[r2SCAN+rVV10] RbTlGeI4 (I4mm, #107): minimum Ge–I interatomic distance = 2.85 Å, minimum Tl–I interatomic distance = 3.33 Å, minimum Rb–I interatomic distance = 3.52 Å
[r2SCAN] La2ScNiRh2Sn3 (Amm2): minimum Ni–Sn interatomic distance = 2.66 Å, minimum Rh–Sn interatomic distance = 2.76 Å, minimum Sc–Ni interatomic distance = 2.90 Å, minimum La–Rh interatomic distance = 3.00 Å
[r2SCAN] Cs3RbRu2O8 (P-3m1): minimum Ru–O interatomic distance = 1.75 Å, minimum Rb–O interatomic distance = 2.77 Å, minimum Cs–O interatomic distance = 2.88 Å
[r2SCAN] Fe3Ni4Ga (I4/mmm, #139): minimum Fe–Ni interatomic distance = 2.50 Å, minimum Ni–Ga interatomic distance = 2.50 Å
[r2SCAN] Pt8SiB2 (C2/m): minimum Pt–B interatomic distance = 2.17 Å, minimum Pt–Si interatomic distance = 2.33 Å
[r2SCAN] SrScAu2 (P4/mmm): minimum Sc–Au interatomic distance = 2.90 Å, minimum Sr–Au interatomic distance = 3.35 Å
[r2SCAN] Na2Mg2(SO4)3 (C2/c): minimum S–O interatomic distance = 1.46 Å, minimum Mg–O interatomic distance = 1.99 Å, minimum Na–O interatomic distance = 2.40 Å
[r2SCAN] ScNi4Si (Cmmm): minimum Ni–Si interatomic distance = 2.32 Å, minimum Sc–Ni interatomic distance = 2.67 Å
[r2SCAN] RuPt3 (P4/nmm, #129): dNN(Ru–Ru) = 2.60 Å, dNN(Pt–Pt) = 2.74 Å
[r2SCAN] Y6Pt2Se3S (C2/m, #12): minimum Y–Pt interatomic distance = 2.79 Å, minimum Y–S interatomic distance = 2.86 Å, minimum Y–Se interatomic distance = 2.92 Å
[r2SCAN] Ni3IrSi2 (Pmc21): minimum Ni–Si interatomic distance = 2.19 Å, minimum Ir–Si interatomic distance = 2.42 Å
[r2SCAN] MnB (Cmcm): dNN(B–B) = 1.80 Å, minimum Mn–B interatomic distance = 2.17 Å
[r2SCAN] Bi3AmRu4O14 (R-3m, #166): minimum Ru–O interatomic distance = 1.99 Å, minimum Am–O interatomic distance = 2.21 Å, minimum Bi–O interatomic distance = 2.24 Å
[r2SCAN] La2Co2Zn2C (C2/m): minimum Co–C interatomic distance = 1.76 Å, minimum Co–Zn interatomic distance = 2.41 Å, minimum La–C interatomic distance = 2.75 Å
[r2SCAN+rVV10] Na5PaTe5 (C2/m): minimum Pa–Te interatomic distance = 2.99 Å, minimum Na–Te interatomic distance = 3.02 Å
[r2SCAN] Sc3Mg2Ni3 (P63/mcm, #193): minimum Sc–Ni interatomic distance = 2.65 Å, dNN(Mg–Mg) = 2.69 Å
[r2SCAN+rVV10] Cs2K2SI2 (I4/mmm): minimum K–S interatomic distance = 2.93 Å, minimum Cs–S interatomic distance = 3.25 Å, minimum K–I interatomic distance = 3.91 Å
[r2SCAN+rVV10] NaV5Te8 (Cm, #8): minimum V–Te interatomic distance = 2.60 Å, minimum Na–Te interatomic distance = 3.38 Å
[r2SCAN] LiSb3O4Br2 (Amm2, #38): minimum Li–O interatomic distance = 2.10 Å, minimum Sb–O interatomic distance = 2.15 Å, minimum Sb–Br interatomic distance = 3.29 Å
[r2SCAN] KNa2AgO2 (Pnnm): minimum Ag–O interatomic distance = 2.02 Å, minimum Na–O interatomic distance = 2.25 Å, minimum K–O interatomic distance = 2.80 Å
[r2SCAN] TaNbGe2As2 (P4mm): dNN(Ge–Ge) = 2.54 Å, minimum Nb–As interatomic distance = 2.73 Å, minimum Ta–As interatomic distance = 2.73 Å
[r2SCAN] Cm2Ge2O7 (P1): minimum Ge–O interatomic distance = 1.71 Å, shortest Cm–O bond length = 2.28 Å
[r2SCAN+rVV10] C13H14Cl2N4OZn (P2/c): minimum Zn–Cl interatomic distance = 2.24 Å
[r2SCAN+rVV10] PaSBr3 (C2/m, #12): minimum Pa–S interatomic distance = 2.54 Å, minimum Pa–Br interatomic distance = 2.68 Å
[r2SCAN] Nb2Ir2InBi (I-42d, #122): minimum Nb–Ir interatomic distance = 2.67 Å, minimum Ir–In interatomic distance = 2.71 Å, minimum Ir–Bi interatomic distance = 2.72 Å
[r2SCAN] Li7NpO6 (R3, #146): minimum Li–O interatomic distance = 1.86 Å, minimum Np–O interatomic distance = 2.13 Å
[r2SCAN] Ca2Pd2Cd (Immm, #71): dNN(Pd–Pd) = 2.71 Å, minimum Pd–Cd interatomic distance = 2.74 Å, minimum Ca–Pd interatomic distance = 3.03 Å
[r2SCAN] Ni4FeS4 (I-42m, #121): minimum Ni–S interatomic distance = 2.20 Å, minimum Fe–S interatomic distance = 2.23 Å
[r2SCAN] Mn2RhS4 (C2/m): minimum Mn–S interatomic distance = 2.36 Å, minimum Rh–S interatomic distance = 2.39 Å
[r2SCAN] Zr3Ni2 (Immm, #71): dNN(Ni–Ni) = 2.40 Å, minimum Zr–Ni interatomic distance = 2.52 Å
[r2SCAN+U] Pb2CoNpO8 (Cmmm, #65): minimum Np–O interatomic distance = 2.02 Å, minimum Co–O interatomic distance = 2.07 Å, minimum Pb–O interatomic distance = 2.14 Å
[r2SCAN] TiV2Sn (Ama2, #40): minimum Ti–V interatomic distance = 2.54 Å, dNN(V–V) = 2.54 Å, minimum V–Sn interatomic distance = 2.82 Å